Simulation summary

hybrid DFT (HSE06) gives ScCrO3 [Pnma] a Young's modulus in HSE06 of 282 GPa, a shear modulus of 109.4 GPa, a bulk modulus in HSE06 of 221 GPa and a polycrystalline Poisson's ratio of 0.287.
hybrid DFT (HSE06) predicts that SrV2O5 [Pmmn] has a Young's modulus in HSE06 of 116 GPa, a shear modulus in HSE06 of 47 GPa and a bulk modulus of 74.3 GPa.
hybrid DFT (HSE06) gives H-lanthanum borate [P2_1/m] a Young's modulus in HSE06 of 117 GPa, a shear modulus of 44.2 GPa and a bulk modulus of 110 GPa.
hybrid DFT (HSE06) predicts that Nd5Co2O12 [C2/m] has a Young's modulus in HSE06 of 180 GPa, a shear modulus in HSE06 of 69 GPa, a bulk modulus in HSE06 of 153 GPa and a Young's modulus over density of 27.5 GPa cm³/g.
hybrid DFT (HSE06) predicts that pavonite (AgBi3S5) has a Young's modulus in HSE06 of 31 GPa, a shear modulus of 11 GPa, a bulk modulus of 38 GPa, a shear modulus of the softest plane and direction of 1.5 GPa and a share of the volume's shrinking that falls along the least compressible direction of 12.0 %.
hybrid DFT (HSE06) predicts that magnesium niobate (MgNb2O6) [Pbcn] has a Young's modulus in HSE06 of 196 GPa, a shear modulus of 76.6 GPa and a bulk modulus in HSE06 of 150 GPa.
hybrid DFT (HSE06) predicts that chalcopyrite silver indium sulfide has a Young's modulus in HSE06 of 46 GPa, a shear modulus of 17 GPa, a bulk modulus of 56 GPa, a shear modulus of the softest plane and direction of 9.7 GPa and a share of the volume's shrinking that falls along the least compressible direction of 33.0 %. In experiments on it, the bulk modulus is 54.1 GPa (chalcopyrite).
hybrid DFT (HSE06) predicts that Ti2VO4 [Cc] has a Young's modulus in HSE06 of 117 GPa, a shear modulus of 43 GPa, a bulk modulus of 151 GPa and a shear modulus of the softest plane and direction of 18.6 GPa.
hybrid DFT (HSE06) predicts that Hf2ZrN4 [Pnma] has a Young's modulus in HSE06 of 279 GPa, a shear modulus of 108.6 GPa, a bulk modulus in HSE06 of 217 GPa and a polycrystalline Poisson's ratio of 0.286.
hybrid DFT (HSE06) predicts that orthorhombic CaZrO3 [Pnma] has a Young's modulus in HSE06 of 240 GPa, a shear modulus in HSE06 of 96 GPa, a bulk modulus in HSE06 of 164 GPa and a Young's modulus over density of 51.8 GPa cm³/g. Experiment gives it a Young's modulus of 180 GPa (ceramic) and a bulk modulus of 154 GPa.
hybrid DFT (HSE06) predicts that K2MnSn3O8 [R3m] has a Young's modulus in HSE06 of 67 GPa, a shear modulus of 25 GPa, a bulk modulus of 70 GPa and a longitudinal sound speed of 4.789 km/s.
hybrid DFT (HSE06) predicts that strontium metaniobate (SrNb2O6) [Pbcn] has a Young's modulus in HSE06 of 134 GPa, a shear modulus of 52.6 GPa and a bulk modulus in HSE06 of 100 GPa.